Computed values

Mg17PtAl11 (Cm) by r2SCAN meta-GGA -> formation energy -0.11 eV/atom
CaScTaIr2 (I-4m2) by r2SCAN meta-GGA -> formation energy -0.69 eV/atom
Mg3NiPt2 (Cmmm) by r2SCAN meta-GGA -> formation energy -0.65 eV/atom
HfTi2Mn9 (C2/m) by r2SCAN meta-GGA -> formation energy -0.03 eV/atom
LaAg2Si2 (I4/mmm) by r2SCAN meta-GGA -> formation energy -0.49 eV/atom
Ba2DyAg5S6 (C2/m) by r2SCAN meta-GGA -> formation energy -1.24 eV/atom
C11H12Br2N2Pd (P-1) by r²SCAN+rVV10 -> formation energy -0.03 eV/atom
Y7InS5 (Cmcm) by r2SCAN meta-GGA -> formation energy -1.88 eV/atom